| formula | system | theory | remark | top-interface CBO shift from the stoichiometric-interface value [eV] |
|---|---|---|---|---|
| polar orthorhombic Hf$_{0.5}$Zr$_{0.5}$O$_{2}$(111) thin film (space group Pca2_1) with iridium (111) top and bottom electrodes shorted together | 6 cation planes thick, ordered alloy, fcc Ir strained to fit the film, abrupt single-domain model, polarization counted from cubic fluorite, with 1/2 O added for each outermost cation at its top interface, polarized away from the top interface | TASK on r²SCAN+rVV10 geometries | not checked against measurements | 0.89 |
| shorted parallel-plate capacitor made of (0001)-oriented WZ Al$_{0.67}$Sc$_{0.33}$N and (111)-oriented, titanium-terminated TiN electrodes | 8 cation planes thick, ordered alloy with zigzag chains of the rarer cation, rock-salt TiN strained to fit the film, single domain, with 1/3 F added for each outermost cation at its top interface, polarized away from the top interface | LDA on r²SCAN+rVV10 geometries | not checked against measurements; the electrode is strained by up to 5.6%; an interface reacted; a band edge is near the Fermi level in r2SCAN+rVV10, so carriers may spill into the film | -0.46 |